Calculated properties

crystal, system, method, result
post-reaction complex of the gas-phase protolysis RuHCl3 + H2 → RuH2Cl2 + HCl, in the singlet electronic state, ωB97X-D3(BJ), r_Ru–Cl (bond cleaved in the reaction) 2.47 Å; Mayer bond order for the ruthenium–chlorine bond that undergoes cleavage in the reaction 0.46; length of the hydrogen–hydrogen bond that breaks during the reaction 3.43 Å; Mayer index for the H–H bond that undergoes scission 0.00; Ru–H distance (bond formed in the reaction) 1.56 Å; Mayer bond order of the Ru–H bond formed in the reaction 0.61
the reactant complex of the gas-phase abstraction RuCl4 + CH3 → RuCl3 + CH3Cl, doublet, ωB97X-D3(BJ), r_Ru–Cl (bond cleaved in the reaction) 2.27 Å; Mayer bond order for the ruthenium–chlorine bond that undergoes cleavage in the reaction 1.03; C–Cl distance (bond formed in the reaction) 2.95 Å; Mayer bond order of the C–Cl bond formed in the reaction 0.00